First-principles data

Calculations on a C atom (bonded to 3 H and Al; C-Al 1.95 Å) of intact adsorbed AlMe2(OiPr) on dehydrated amorphous SiO₂ surface exposing strained silicon atoms and bearing 1.4 free OH groups per square nanometer (coverage 0.69 × 10¹⁴ cm⁻²) with r2SCAN+rVV10 (remark: one small patch, and a learned potential made the glass; the surface is metastable, as it has a lower form; at best metastable, as a reacted form is lower) yield a shortest bond length C-H of 1.09 Å, a longest bond length C-H of 1.10 Å and a height above the adsorbate-free surface's top heavy atom of 2.0 Å.